DFT-r2SCAN run on Pb2Ir2O7 pyrochlore finished: avg. Bader charge (Pb) = 1.73 e, avg. Bader charge (Ir) = 1.82 e, avg. Bader charge (O) = -1.01 e
DFT-r2SCAN run on ScFeNiSi2 (space group I-4m2) finished: avg. Bader charge (Sc) = 1.64 e, avg. Bader charge (Fe) = -0.40 e, avg. Bader charge (Ni) = -0.70 e, avg. Bader charge (Si) = -0.27 e
DFT-r2SCAN run on Sc4Ni2Cu3 (space group P-3m1) finished: avg. Bader charge (Sc) = 1.45 e, avg. Bader charge (Ni) = -1.50 e, avg. Bader charge (Cu) = -0.94 e
r2SCAN+rVV10 run on Rb2CuAlP2 (space group Ibam) finished: avg. Bader charge (Rb) = 0.71 e, avg. Bader charge (Cu) = 0.24 e, avg. Bader charge (Al) = 2.14 e, avg. Bader charge (P) = -1.90 e
r2SCAN+rVV10 run on InGaBr3 (space group P2_1/c) finished: avg. Bader charge (In) = 0.76 e, avg. Bader charge (Ga) = 0.97 e, avg. Bader charge (Br) = -0.58 e
r2SCAN+rVV10 run on C7H19Cl2IrOP2 (space group Pc) finished: avg. Bader charge (Ir) = 0.60 e, avg. Bader charge (H) = 0.05 e, avg. Bader charge (C) = -0.45 e, avg. Bader charge (P) = 2.00 e, avg. Bader charge (O) = -1.20 e, avg. Bader charge (Cl) = -0.62 e
DFT-r2SCAN run on NiRh6Ga (space group C2/m) finished: avg. Bader charge (Ni) = 0.26 e, avg. Bader charge (Rh) = -0.15 e, avg. Bader charge (Ga) = 0.66 e
DFT-r2SCAN run on CuP4I (space group P2_1) finished: avg. Bader charge (Cu) = 0.39 e, avg. Bader charge (P) = 0.01 e, avg. Bader charge (I) = -0.43 e
r2SCAN+rVV10 run on protactinium diantimonide (space group P4/nmm) finished: avg. Bader charge (Pa) = 1.59 e, avg. Bader charge (Sb) = -0.79 e
r2SCAN+rVV10 run on ordered Rb2Te0.5Se0.5 (space group P4/mmm) finished: avg. Bader charge (Rb) = 0.76 e, avg. Bader charge (Te) = -1.50 e, avg. Bader charge (Se) = -1.54 e
DFT-r2SCAN run on Ti6IrSn (space group Amm2) finished: avg. Bader charge (Ti) = 0.77 e, avg. Bader charge (Ir) = -2.88 e, avg. Bader charge (Sn) = -1.71 e
DFT-r2SCAN run on La3Ir4Si4 (space group Immm) finished: avg. Bader charge (La) = 1.59 e, avg. Bader charge (Ir) = -1.54 e, avg. Bader charge (Si) = 0.35 e